Simulation summary

O vacancy near the interface of HfO2/SiO2 on Si(110), site bound to 2 Si in amorphous SiO2, 0.2 Å from interface 1, where SiO2 meets the upper (110) face of silicon
functional: HISS
remark: one site in one model; not converged with the cell's size; the same calculation in HSE06 missed its lab check
disproportionation energy U_eff for 2 D^q → D^(q+1) + D^(q−1), q = +1: -2.63 eV
disproportionation energy U_eff for 2 D^q → D^(q+1) + D^(q−1), q = -1: -1.69 eV

single Si vacancy in the near-interface region of Si2N2O on (001)-oriented Si, 7.8 Å into the Si from interface 1, at a site bonded to 4 Si
functional: HSE06
remark: one site in one model; a nearby site is lower; a lower state of another sort isn't counted; this method missed its lab check
disproportionation energy U_eff for 2 D^q → D^(q+1) + D^(q−1), q = +1: 0.13 eV
disproportionation energy U_eff for 2 D^q → D^(q+1) + D^(q−1), q = 0: 0.73 eV
disproportionation energy U_eff for 2 D^q → D^(q+1) + D^(q−1), q = -1: 0.22 eV

an Al vacancy near the interface of pseudomorphic Al0.5Ga0.5N on GaN(0001), 3.5 Å into the Al0.5Ga0.5N from interface 2, the N face, (000-1), of GaN against Al0.5Ga0.5N, at a site bonded to 4 N
functional: r2SCAN
remark: one site in one model; the defect moves or rebonds away from this site; not converged with the cell's size; a broken-symmetry spin state; the same calculation in HSE06 missed its lab check
disproportionation energy U_eff for 2 D^q → D^(q+1) + D^(q−1), q = +2: -0.68 eV

O vacancy near the interface of amorphous SiO2 on single-layer MoS2, 6.5 Å deep in the a-SiO2 layer measured from interface 2, bonded to 2 Si
functional: HISS
remark: one site in one model; a nearby site is lower; a lower state of another sort isn't counted; includes a wider rearrangement of the stack; not converged with the cell's size; the same calculation in HSE06 missed its lab check
disproportionation energy U_eff for 2 D^q → D^(q+1) + D^(q−1), q = +1: -3.04 eV

C on Si's site near the interface of nitrided SiO2 on the polar faces of 4H-SiC, 0.7 Å into the 4H-SiC from interface 1, the Si face, (0001), of 4H-SiC against nitrided SiO2, at a site bonded to 3 C + 1 N
functional: HSE06
remark: one site in one model; this method missed its lab check
disproportionation energy U_eff for 2 D^q → D^(q+1) + D^(q−1), q = +1: 0.81 eV
disproportionation energy U_eff for 2 D^q → D^(q+1) + D^(q−1), q = 0: 2.76 eV
disproportionation energy U_eff for 2 D^q → D^(q+1) + D^(q−1), q = -1: 0.00 eV

interstitial O near the interface of SiO2 on the polar faces of GaN, 0.2 Å into the GaN from interface 1, the Ga face, (0001), of GaN against SiO2, bonded to 4 Ga at charge +2, bonded to 3 Ga at charge -2
functional: r2SCAN
remark: one site in one model; includes a wider rearrangement of the stack; the defect moves or rebonds away from this site; not converged with the cell's size; its depth differs with its charge; the same calculation in HSE06 missed its lab check
disproportionation energy U_eff for 2 D^q → D^(q+1) + D^(q−1), q = 0: 0.55 eV

near-interface Ga vacancy, HfO2 on (0001) GaN, GaN (000-1) N-face against HfO2, interface 2, 4.2 Å into GaN, site bonded to 4 N
functional: r2SCAN
remark: one site in one model; the defect moves or rebonds away from this site; includes a wider rearrangement of the stack; not converged with the cell's size; the same calculation in HSE06 missed its lab check
disproportionation energy U_eff for 2 D^q → D^(q+1) + D^(q−1), q = +3: 1.24 eV

interstitial hydrogen close to the interface of o-HfO2(100) with amorphous SiO2, host a-SiO2, depth from interface 2: 1.5 Å, bonded neighbors: 1 O at q = +1, 1 Hf and 1 Si at q = -1
functional: TASK
remark: one site in one model; the H stays a proton, with its electrons on the stack's own atoms; its depth differs with its charge; the same calculation in HSE06 missed its lab check
disproportionation energy U_eff for 2 D^q → D^(q+1) + D^(q−1), q = 0: -4.23 eV

interstitial carbon close to the interface of Al2O3 with the (0001) face of 4H-SiC, 0.6 Å from interface 2 on the amorphous Al2O3 side, C face (000-1) of 4H-SiC, q = +2: 1 C + 1 O bonds, q = -4: 1 Al + 1 C + 1 O bonds
functional: HSE06
remark: one site in one model; includes a wider rearrangement of the stack; this method missed its lab check
disproportionation energy U_eff for 2 D^q → D^(q+1) + D^(q−1), q = +1: -2.38 eV
disproportionation energy U_eff for 2 D^q → D^(q+1) + D^(q−1), q = 0: 4.59 eV

interstitial H near the a-HfO2/a-Al2O3 interface, host a-Al2O3, depth from interface 1: 1.1 Å, bonded neighbors: 1 O at q = +1, 1 Al and 1 Hf at q = -1
functional: r2SCAN
remark: one site in one model; its depth differs with its charge; the same calculation in HSE06 missed its lab check
disproportionation energy U_eff for 2 D^q → D^(q+1) + D^(q−1), q = 0: -3.24 eV

interstitial O in amorphous In-Zn-O with an In/Zn atomic ratio of 5/1, at a site where it relaxes in charge state 0 to a peroxide ion, with O–In bonds of 2.12 and 2.19 Å on one O and 2.18 and 2.42 Å on the other
functional: DD-PBE0
remark: a learned potential made the glass; not checked against measurements, and a related check on crystals missed; a single hole may be bound too weakly; one site in one model
effective U of the defect: -1.20 eV

O vacancy near the interface of SiO2 on strain-relaxed Si0.75Ge0.25(001), 3.1 Å deep in the a-SiO2 layer measured from interface 1, bonded to 2 Si
functional: HISS
remark: one site in one model; not converged with the cell's size; the same calculation in HSE06 missed its lab check
disproportionation energy U_eff for 2 D^q → D^(q+1) + D^(q−1), q = +1: -1.99 eV